Simulation summary

Formula & Symmetry & Method & Result \\
\hline
monoclinic Hf$_4$TaNb$_3$Re$_4$ & P2/m & DFT (PBEsol) & density 14.74 g/cc; average nearest-neighbor distance 2.800 Å; unit cell dimension a 5.445 Å; unit-cell parameter b 5.291 Å; lattice constant c 7.504 Å; β angle of the conventional unit cell 90.08 deg \\
1T-PtSe$_2$ & - & DFT (PBE) & DOS within ~0.2 eV of E$_F$ 0.236 states/eV per atom; avg. Fermi velocity v$_F$ 4.684 10⁵ m/s \\